Simulation summary

According to DFT-r2SCAN, Hg-1223 (HgBa2Ca2Cu3O8) (uniaxial [100] strain of +2.4%) (remark: doubtful) has a density of states within about 0.4 eV of the Fermi energy of 0.144 states/eV per atom.
At the DFT-PBEsol level, Cu3In5Sn3Sb (Amm2) (uniaxial [010] strain of +0.8%) shows a density of states within about 0.4 eV of the Fermi energy of 0.411 states/eV per atom, a total energy per atom referenced to zero strain of 0.108 meV/atom and a uniaxial stress (+ tensile, − compressive) of 0.245 GPa.
According to DFT-PBE, Zr5Ge3 (P63/mcm) has a density of states within about 0.4 eV of the Fermi energy of 0.503 states/eV per atom.
At the PBE+D3(BJ) level, NbSn3S8 (P-6m2) (remark: doubtful) shows a density of states within about 0.4 eV of the Fermi energy of 0.303 states/eV per atom.
At the DFT (LDA) level, PdPt (Imma) (remark: doubtful) shows a density of states within about 0.4 eV of the Fermi energy of 1.517 states/eV per atom.
At the optB88-vdW level, La-123 (Ba2LaCu3O7) (uniaxial [001] strain of -3%) (remark: doubtful) shows a density of states within about 0.4 eV of the Fermi energy of 0.397 states/eV per atom.
According to SCAN, L10 FePd (P4/mmm) (non-spin-polarized) has a density of states within about 0.4 eV of the Fermi energy of 1.953 states/eV per atom.
At the DFT-PBEsol level, Co3NiSi8 (I4/mmm) (-1% biaxial strain in the (001) plane) shows a density of states within about 0.4 eV of the Fermi energy of 0.265 states/eV per atom.
At the DFT-PBEsol level, B2 MnZn (remark: doubtful: the average over energy may be far from the value at the Fermi level itself, and can even change the other way) shows a density of states within about 0.4 eV of the Fermi energy of 0.628 states/eV per atom.
According to rev-vdW-DF2, TaSi6C5Ge2 (R3m) has a density of states within about 0.4 eV of the Fermi energy of 0.298 states/eV per atom.
At the DFT-PBE level, HfW3Ge2Si6 (Cm) shows a density of states within about 0.4 eV of the Fermi energy of 0.249 states/eV per atom.
At the DFT-PBEsol level, Fe7Co4Ni3 (P4mm) (+2.25% shear strain between [110] and [001]) shows a density of states within about 0.4 eV of the Fermi energy of 1.058 states/eV per atom, a spin polarisation near the Fermi level of -67.99 %, a maximum local spin moment of 2.705 Bohr magnetons, a total energy per atom referenced to zero strain of 2.131 meV/atom and a stress in shear of 2.756 GPa.
At the DFT-PBEsol level, MnCuAlSn (P4mm) (+3.6% biaxial strain in (001), no Poisson relaxation) shows a density of states within about 0.4 eV of the Fermi energy of 0.564 states/eV per atom, a maximum local spin moment of 2.714 Bohr magnetons, a total energy per atom referenced to zero strain of 23.36 meV/atom and an avg. in-plane stress (+ = tension) of 6.391 GPa.
According to DFT-PBEsol, NiPtAg2Cu4 (P4/mmm) has a density of states within about 0.4 eV of the Fermi energy of 0.419 states/eV per atom.
According to DFT-r2SCAN, Al3B5As8 (Cm) (ε_biax = -2% in the (010) plane) has a density of states within about 0.4 eV of the Fermi energy of 0.045 states/eV per atom, a total energy per atom referenced to zero strain of 10.49 meV/atom and an avg. in-plane stress (+ = tension) of -4.952 GPa.
According to DFT (LDA), TiTaSi4 (Pm) has a density of states within about 0.4 eV of the Fermi energy of 0.400 states/eV per atom and an E − E(P21/m order, 67% unlike pairs) of -1.109 meV/atom.
At the DFT-r2SCAN level, cubic MgTi2O4 (+2% biaxial strain in (001), no Poisson relaxation) shows a density of states within about 0.4 eV of the Fermi energy of 0.453 states/eV per atom, a spin polarisation near the Fermi level of 84.53 %, a maximum local spin moment of 0.844 Bohr magnetons, a total energy per atom referenced to zero strain of 9.688 meV/atom and an avg. in-plane stress (+ = tension) of 7.301 GPa.
According to DFT-PBEsol, TiRu2IrO8 (P2/m) has a density of states within about 0.4 eV of the Fermi energy of 0.591 states/eV per atom.
At the PBE+D3(BJ) level, BiVC2 (P3m1) shows a density of states within about 0.4 eV of the Fermi energy of 0.423 states/eV per atom.
At the RPBE level, VTa2NbS8 (Pmmm) (ε_biax = -1% in the (001) plane) shows a density of states within about 0.4 eV of the Fermi energy of 0.521 states/eV per atom, a spin polarisation near the Fermi level of 19.82 % and a maximum local spin moment of 1.246 Bohr magnetons.
At the DFT-PBE level, HfMoCN (Pm) (ε_biax = +1.5% in the (001) plane) shows a density of states within about 0.4 eV of the Fermi energy of 0.352 states/eV per atom.
According to PBE+D3(BJ), W2MoVS8 (Pmm2) (ε_biax = -3% in the (010) plane) has a density of states within about 0.4 eV of the Fermi energy of 0.250 states/eV per atom, a total energy per atom referenced to zero strain of 29.07 meV/atom and an avg. in-plane stress (+ = tension) of -9.352 GPa.
At the revPBE level, TaNbVN3 (P3m1) (under 8 GPa pressure) shows a density of states within about 0.4 eV of the Fermi energy of 0.291 states/eV per atom.
At the LAK level, NbTaN2 (P-6m2) (P-6m2 order with 25% unlike pairs) shows a density of states within about 0.4 eV of the Fermi energy of 0.058 states/eV per atom.